{"formula": "gas-phase dissociative electron attachment e⁻ + InMe(OH)2 → InMe(OH)⁻ + OH", "xc": "CCSD(T)//ωB97X-D3(BJ)", "remark": "not checked against measurements", "thermodynamic energy threshold E_thr at 0 K [eV]": 2.10}
{"formula": "the gas-phase dissociative electron attachment e⁻ + SiH2(OtBu) → SiH(OtBu) + H⁻", "xc": "r2SCAN-D4//ωB97X-D3(BJ)", "remark": "not checked against measurements", "thermodynamic energy threshold E_thr at 0 K [eV]": 1.89}
{"formula": "the gas-phase dissociative electron attachment e⁻ + Ta(NtBu)Cl → TaCl + NtBu⁻", "xc": "ωB97M-V//ωB97X-D3(BJ)", "remark": "not checked against measurements; includes a large, rough spin-orbit shift; spin-contaminated; a ground state's spin is unsure", "thermodynamic energy threshold E_thr at 0 K [eV]": 5.48}
{"formula": "gas-phase ion-pair dissociation e⁻ + AsI2 → AsI⁺ + I⁻ + e⁻", "xc": "PBE0-D3(BJ)//ωB97X-D3(BJ)", "remark": "not checked against measurements", "thermodynamic energy threshold E_thr at 0 K [eV]": 7.57}
{"formula": "gas-phase dissociative electron attachment e⁻ + Ge(tBu)Cl3 → GeCl3 + tBu⁻", "xc": "B2GP-PLYP-D3(BJ)//ωB97X-D3(BJ)", "remark": "not checked against measurements", "thermodynamic energy threshold E_thr at 0 K [eV]": 3.33}
{"formula": "gas-phase dissociative electron attachment e⁻ + TaCl3(NEtMe) → TaCl2(NEtMe)⁻ + Cl", "xc": "r2SCAN-D4//ωB97X-D3(BJ)", "remark": "not checked against measurements; a ground state's spin is unsure", "thermodynamic energy threshold E_thr at 0 K [eV]": 4.00}
{"formula": "the gas-phase dissociative ionization e⁻ + GeCl4(NH3) → GeCl4 + NH3⁺ + 2 e⁻", "xc": "ωB97M-V//ωB97X-D3(BJ)", "remark": "not checked against measurements", "thermodynamic energy threshold E_thr at 0 K [eV]": 10.25}
{"formula": "gas-phase dissociative ionization e⁻ + SiH(NHtBu) → SiH + NHtBu⁺ (rearranged) + 2 e⁻", "xc": "B2GP-PLYP-D3(BJ)//ωB97X-D3(BJ)", "remark": "not checked against measurements", "thermodynamic energy threshold E_thr at 0 K [eV]": 9.24}
{"formula": "the gas-phase dissociative electron attachment e⁻ + SiClI → SiCl + I⁻", "xc": "CCSD(T)//ωB97X-D3(BJ)", "remark": "not checked against measurements", "thermodynamic energy threshold E_thr at 0 K [eV]": -0.08}
{"formula": "the gas-phase dissociative ionization e⁻ + GeMe3(SiMe3) → GeMe2(SiMe3) + CH3⁺ + 2 e⁻", "xc": "r2SCAN-D4//ωB97X-D3(BJ)", "remark": "not checked against measurements", "thermodynamic energy threshold E_thr at 0 K [eV]": 13.15}
{"formula": "electron-induced loss of a singly charged hydrogen cation from gas-phase CH2SH leaving neutral HSCH and 2 free electrons", "case": "parent molecule: sulfanylmethyl radical", "xc": "PBE0-D3(BJ)//ωB97X-D3(BJ)", "remark": "not checked against measurements", "thermodynamic energy threshold E_thr at 0 K [eV]": 17.50}
{"formula": "electron-induced loss of a singly charged fluorine cation from gas-phase FeF(CO) leaving neutral Fe(CO) and 2 free electrons", "xc": "ωB97M-V//ωB97X-D3(BJ)", "remark": "not checked against measurements; a ground state's spin is unsure", "thermodynamic energy threshold E_thr at 0 K [eV]": 23.24}
{"formula": "the gas-phase dissociative ionization e⁻ + Ge(GeH3)Cl3 → Ge(GeH3)Cl2 + Cl⁺ + 2 e⁻", "xc": "B2GP-PLYP-D3(BJ)//ωB97X-D3(BJ)", "remark": "not checked against measurements", "thermodynamic energy threshold E_thr at 0 K [eV]": 16.72}
{"formula": "gas-phase DI channel e⁻ + CF2=CH → 2e⁻ + C2HF + F⁺", "case": "parent molecule: 2,2-difluorovinyl radical", "xc": "CCSD(T)//ωB97X-D3(BJ)", "remark": "not checked against measurements", "thermodynamic energy threshold E_thr at 0 K [eV]": 19.96}
{"formula": "gas-phase ion-pair formation e⁻ + GeH3(NEtMe) → GeH3⁻ + NEtMe⁺ (rearranged) + e⁻", "xc": "ωB97M-V//ωB97X-D3(BJ)", "remark": "not checked against measurements", "thermodynamic energy threshold E_thr at 0 K [eV]": 6.50}
{"formula": "gas-phase dissociative ionization e⁻ + ZnCl2(SMe2) → ZnCl2 + Me2S⁺ + 2 e⁻", "xc": "B2GP-PLYP-D3(BJ)//ωB97X-D3(BJ)", "remark": "not checked against measurements", "thermodynamic energy threshold E_thr at 0 K [eV]": 9.33}